Simulation summary

- SrLa2RuO6 [#148]: N12 largest local spin magnetic moment μ_spin 1.427 μB
- AlB3N4 [#160]: r2SCAN meta-GGA V/N 7.0 A^3/atom